Computed values

Calculations on a freestanding (110)-oriented rutile GeO₂ (P42/mnm) film 6 cation layers thick (2×1 cell, bare, doped with 1 Si for Ge per 36 Å² cell, dopants in the middle layers) with PBEsol on r²SCAN+rVV10 geometries (remark: not checked against measurements) yield a solution energy (taking up α-cristobalite and giving off rutile GeO2) of 0.392 eV per Si and a magnitude of the change in the vacuum-level step ΔE_vac due to doping of 0.05 eV.
With LDA on r²SCAN+rVV10 geometries, we obtain for a free-standing (-111) film of 6 cation layers cut from monoclinic (P21/c) Hf0.5Zr0.5O2 (Hf and Zr in alternate planes, with 2 H2O taken up on each face, doped with 1 Si for Hf per 44 Å² cell, dopants in the outermost cation layer at the face with the higher vacuum level before doping) (remark: not checked against measurements; includes a lasting rearrangement of the host) a Si incorporation energy with uptake of α-cristobalite SiO2 and release of monoclinic HfO₂ of 0.348 eV per Si.